crystal, system, theory, remark, "Fermi contact coupling of 75As at the atom carrying the most spin, charge state 0 [MHz]"
Al2O3/In0.5Ga0.5As(110) interface with a nearby indium vacancy, "In0.5Ga0.5As side of interface 2, 7.0 Å in, lower In0.5Ga0.5As (110) face against Al2O3, 4 As first neighbours", HSE06, one site in one model; this method missed its lab check, 319.6